Computed values

* ilmenite-type MgGeO3 (space group R-3, #148): GGA-PBE average electron effective mass 0.30 mₑ
* NbRu2Mn (space group Fm-3m, #225): GGA-PBE density of states N(E) averaged over approximately EF ± 0.2 eV 0.743 states/eV per atom, mean Fermi velocity ⟨vF⟩ 3.407 10⁵ m/s, spin polarization around the Fermi energy 67.48 %, maximum local spin moment 3.470 Bohr magnetons, intraband plasma frequency ωp (isotropic average) 4.424 eV, direction-averaged ρλ 10.76 10⁻¹⁶ Ω m²